## B2Te5 (space group I4/m)
PBEsol results
bulk modulus: 28 GPa

## yttrium lanthanum aluminum oxide (YLaAl2O6) (space group P-3m1)
MACE-MPA-0+D3(BJ) (machine-learned potential) results
bulk modulus: 154 GPa